Simulation summary

Crystal & System & Theory & Remark & Net Hirshfeld spin moment on the cluster [μB] \\
\hline
5-atom Co cluster on the clean buckled-dimer Si(100)-p(2×2) surface & lowest heaped or upright form & r2SCAN+rVV10 & an atom lies within the surface & 3.9 \\